| formula | case | functional | remark | Si 2p core-level shift in the initial-state approximation, with respect to the same atom in the absence of the defect [eV] | core-hole screening contribution to the Si 2p shift with respect to the same atom in the absence of the defect [eV] |
|---|---|---|---|---|---|
| atomistic model 2 of SiO₂ on the (001) surface of silicon | Si atom (bonded to 3 O at 1.61 to 1.63 Å and 1 Si at 2.33 Å; 3.1 Å from the defect's centre; 0.6 Å into the amorphous SiO2 from the interface) at a Si dangling bond (backed by three O) (charge 0; spin moment 1 μB; 2.6 Å into the amorphous SiO2 from the interface) in a stack | PBEsol ΔSCF on HSE06 geometries | atoms' shifts narrowly missed their lab check; one small model of the interface; the frozen core made Si's shifts 12% too large in test molecules | 0.03 | -0.03 |